Simulation summary

Crystal, Symmetry, Method, Distance to the next valence band [eV]
Ca6ZrSe8, Fm-3m, r²SCAN+rVV10, 0.00
perovskite thulium cobaltite, -, r²SCAN+U, 0.00
PrCo(CN)6, P6_3/mmc, r2SCAN meta-GGA, 0.00
Zn8O2(BO3)3(OH)3, R32, r2SCAN meta-GGA, 0.00
C7H8O2S, P2_1/c, r²SCAN+rVV10, 0.00
Rb3AgS2, Ibam, r²SCAN+rVV10, 0.03
Bi3GaO6, P2_1/c, r2SCAN meta-GGA, 0.00
Cs2Al2O(OH)6, Aea2, r2SCAN meta-GGA, 0.00
ScInSnBr6, P312, r²SCAN+rVV10, 0.96
CsTlInCl3, C2/m, r²SCAN+rVV10, 1.37
KY2CuS4, Cmcm, r2SCAN meta-GGA, 0.10
Tl2CaP2O6, R-3m, r2SCAN meta-GGA, 0.79
PbAl2Se2S2, Cccm, r²SCAN+rVV10, 0.10
AuAsO4, C2/c, r2SCAN meta-GGA, 0.20
La2YTaO7, Cmcm, r2SCAN meta-GGA, 0.00
K5Pb3As3, Pnma, r²SCAN+rVV10, 0.03
K4CaSi3O9, Ama2, r2SCAN meta-GGA, 0.00
BaLaCuTeSe2, Cmcm, r²SCAN+rVV10, 0.09
Cs4Pb3F10, I4/mmm, r2SCAN meta-GGA, 0.39
NaScCr2O8·2H2O, C2/c, r2SCAN meta-GGA, 0.00
Na2Tl2OsO6, C2/m, r2SCAN meta-GGA, 1.30
KZnScS3, Cmcm, r2SCAN meta-GGA, 0.01
CaPtH6, R-3m, r2SCAN meta-GGA, 0.00
C4H8K2N4NiO10, P2_1/c, r²SCAN+U+rVV10, 0.00